When hexagonal boron nitride (+2.4% strain along the [11-20] axis, no transverse cell relaxation) is calculated with rev-vdW-DF2, the computed bandgap is 3.38 eV. In experiments on unstrained BN (hexagonal, P63/mmc), the band gap is 5.8 eV (direct).